Simulation summary

Compound & Space group & Functional & Shear modulus (Hill average) [GPa] & Young's modulus (Hill average) [GPa] & Elastic constant C11 [GPa] & Elastic constant C12 [GPa] & Elastic constant C44 [GPa] & Poisson's ratio (Hill average) \\
\hline
AuIn5S8 & F-43m & GGA-PBE & 18.63 & 50.86 & 74.80 & 56.69 & 30.09 & 0.365 \\